Simulation summary

Crystal & Symmetry & System & Functional & Remark & Energy per atom referenced to the P-4m2-ordered phase with 100% unlike pairs [meV atom⁻¹] \\
\hline
Mg$_2$HfZrRh$_2$Ga$_2$ & P-4m2 & ordered P-4m2 structure with 67% unlike-atom pairs & r²SCAN+rVV10 & doubtful: it includes the strain energy of another functional's geometry & 50.45 \\
Ti$_2$Ru$_2$CoCuAl$_2$ & P-4m2 & ordered P-4m2 structure with 33% unlike-atom pairs & r²SCAN+rVV10 & doubtful & -27.89 \\
ZrTiFe$_2$Ir$_2$Ga$_2$ & I222 & - & r2SCAN & - & 92.35 \\